When tetragonal NbZrGe2Sb2 (space group P4mm) is calculated with DFT-HSE06, the volume is 19.8 Å³ per atom.